WC predicts that Cs2LiCoC6N6 (Fm-3m) (remark: doubtful) has an average electron effective mass of 6.61 m0.